DFT results

* interstitial H in amorphous In-W oxide (In:W = 14:1), 156-atom sample no. 2, Fermi level at the conduction band minimum, against ½H2: HSE06 (remark: a learned potential made the glass; not checked against measurements) formation energy at the most stable site (charge +1) -1.12 eV, formation energy at the most stable site (charge -1, counting only the hydride at -1) 0.63 eV
* H_i in a-In-Ti-O (In:Ti = 5:1), 155-atom sample no. 2, Fermi level at the conduction band minimum, against ½H2: HSE06 (remark: a learned potential made the glass; not checked against measurements) formation energy at the most stable site (charge +1) -1.31 eV, formation energy at the most stable site (charge -1, counting only the hydride at -1) 0.69 eV, formation energy at the most stable site (charge -1, as a hydroxyl beside two trapped electrons) -0.37 eV
* H_i in a-In-Zn-O (In:Zn = 1:2), 156-atom sample no. 5, Fermi level at the conduction band minimum, against ½H2: DD-PBE0 (remark: a learned potential made the glass; not checked against measurements; includes a lasting rearrangement of the glass) formation energy at the most stable site (charge -1, as a hydroxyl beside two trapped electrons) -0.03 eV